1. hydroxylated monoclinic ZrO2(-111) with 4.5 bridging OH nm⁻², reaction C4H9S* + H* → BuSH at a full inhibitor layer of butanethiol (bound by BuSH + OH* → C4H9S* + H2O; 3.0 per nm²), slab cell with a surface area of 1.33 nm²: transition-state theory on optB88-vdW//r2SCAN+rVV10 (remark: r2SCAN+rVV10 missed its lab check on layers' densities and losses; the loss may only thin the layer) log10 of net reaction events per site per second at 150 °C, disregarding competing reactions -2.9, log10 of net reaction events per site per second at 250 °C, disregarding competing reactions 1.2, log10 of net reaction events per site per second at 350 °C, disregarding competing reactions 4.0, log10 of net reaction events per site per second at 450 °C, disregarding competing reactions 5.9
2. wurtzite GaN containing 33.3 at.% scandium relative to total cations, (0001) film, +3% biaxial strain, one Ga32Sc16N48 SQS: DFT-LDA (remark: not checked against measurements) static dielectric tensor component ε11 = ε22 at constant strain (3 ∥ c) 11.72, c-axis static dielectric constant, strain-clamped 16.69
3. amorphous Si3N4 with 4.3 NH2 and 4.3 NH per nm², reaction Mo(cht)(CO)3 → Mo(cht)(CO)2* + CO (Mo(cht)(CO)3 = tricarbonyl(cycloheptatriene)molybdenum) at a full inhibitor layer of acetylacetone (enol) (bound by Hacac + NH2* → C5H7O2* + NH3; 3.4 per nm²), less one molecule per cell,, 1.16 nm² cell: ωB97M-V//r2SCAN+rVV10 (remark: not checked against measurements; its edge-sharing tetrahedra may be unusually reactive; one patch of a glass that a learned potential made; the separated products may be too high; the slab has a lower form) energy of the separated products relative to the separated reactants 1.42 eV
4. neutral Ca atom interacting with a neutral Rh atom in vacuum, b = 0 trajectory on the lowest electronic state found, as a function of relative translational energy: scalar-relativistic MP2 (remark: not checked against measurements; less sure, as one determinant describes the pair poorly; far from CCSD(T), as second order isn't enough) distance of closest approach at 1 eV 1.613 Å
5. gaseous Ta(NtBu)(OMe)3: PBE0-D3(BJ) Ta-N bond length (central atom to ligand) 1.767 Å, Ta-O bond length (central atom to ligand) 1.894 Å, partial charge on the central Ta from IAO population analysis 1.61 e, net atomic charge of the central tantalum atom by Bader partitioning 2.75 e
6. zinc-blende ZnSe [F-43m], interstitial Cu: DD-RSH-CAM + a hydrogenic model with r2SCAN's band mass (remark: a lower state may be missing; less sure for a partly filled d or f shell; this method missed its lab check) (+/0) donor level above the valence band 3.06 eV, (+/0) donor level below the conduction band 0.02 eV
7. underdense amorphous InGaZnO4 of density 5.53 g/cm³, In atom (bonded to 5 O at 2.05 to 2.30 Å), melt-quench model no. 6, without defects: r2SCAN with semicore states (remark: such values missed their lab check, which had only other elements; a learned potential made the glass) ¹¹⁵In quadrupolar coupling constant C_Q 196 MHz
8. an isolated pair of neutral C and Cu atoms, lowest electronic state found, head-on collision, by centre-of-mass energy: scalar-relativistic MP2 (remark: not checked against measurements) distance of closest approach at 1 eV 1.326 Å, distance of closest approach at 3 eV 1.254 Å, distance of closest approach at 10 eV 1.111 Å, distance of closest approach at 30 eV 0.924 Å, distance of closest approach at 100 eV 0.704 Å, distance of closest approach at 300 eV 0.529 Å